DFT results

Calculations on Ca2MnV2O8 (C2/m) with hybrid DFT (HSE06) yield a net spin moment of 0.38 Bohr magnetons per atom.
With hybrid DFT (HSE06), we obtain for a slab model of the (100) surface of VZnGa2 (roughly 9 Å in thickness, outermost V sites occupied by Mo) a net spin moment of 0.26 Bohr magnetons per atom.
Calculations on the (110) surface of WFePt2 (P4/mmm) (7.7 Å film) with WC yield a net spin moment of 0.81 Bohr magnetons per atom.
Calculations on a Sc2MnFeCGe2(010) slab (Cm) (t_film = 3.7 Å) with hybrid DFT (HSE06) yield a net spin moment of 0.73 Bohr magnetons per atom.